First-principles data

Ti$_{2}$Ni, (101) slab, thickness ≈ 14 Å, indexed as {310} in the underlying cubic cell, Zr substituted for the outermost Ti by LDA -> work function 2.76 eV
La$_{3}$PSe$_{2}$ [Immm], (001)-oriented surface, d$_{slab}$ = 12.8 Å by r2SCAN -> work function 2.40 eV
Co2CuAl2 [I4/mmm], (110) surface, 8.0 Å film by vdW-DF2 -> work function 4.48 eV
ScZr$_{2}$Zn$_{3}$ [P4/mmm], (110)-oriented surface, d$_{slab}$ = 9.3 Å by r2SCAN -> work function 4.02 eV
HfZrMoZn [P4mm], (110)-oriented surface, d$_{slab}$ = 11.9 Å by PBEsol -> work function 4.37 eV
NiAuSn$_{2}$ [Pmmn], (100)-oriented surface, d$_{slab}$ = 7.7 Å by HSE03 -> work function 4.42 eV
Sc5CoGa4 [P4/mmm], (110) surface, 9.1 Å film by r2SCAN -> work function 3.82 eV
NbCuTe$_{2}$ [P2$_{1}$/m], (001)-oriented surface, d$_{slab}$ = 13.8 Å by PBEsol -> work function 4.18 eV
Fe4Pt5Ni [P4/mmm], (110) surface, 7.6 Å film by HISS -> work function 4.74 eV
ScTi$_{3}$ [Cmcm], (001)-oriented surface, d$_{slab}$ = 7.0 Å by LDA -> work function 3.45 eV
La$_{3}$GeS$_{2}$ [Immm], (010)-oriented surface, d$_{slab}$ = 8.9 Å by r2SCAN+rVV10 -> work function 2.76 eV
InSbTe$_{2}$ [R$\bar{3}$m], (10$\bar{1}$0)-oriented surface, d$_{slab}$ = 5.1 Å by SCAN+rVV10 (remark: doubtful) -> work function 4.45 eV
Sc$_{2}$In$_{3}$GaN$_{6}$ [C2/m], (100)-oriented surface, d$_{slab}$ = 9.6 Å by PBEsol -> work function 4.22 eV
Zn$_{2}$In$_{2}$S$_{5}$, neutral vacancy on the Zn sublattice (site 2 of 2) in a sheet, 36 atoms per supercell by HSE06 (remark: doubtful) -> work function 7.22 eV
Y$_{6}$C$_{2}$NTe$_{3}$ [C2/m], (010)-oriented surface, d$_{slab}$ = 16.9 Å by r2SCAN -> work function 3.11 eV
Pd$_{6}$Ag$_{5}$Bi [Cmmm], (010)-oriented surface, d$_{slab}$ = 18.7 Å by HSE06 -> work function 4.52 eV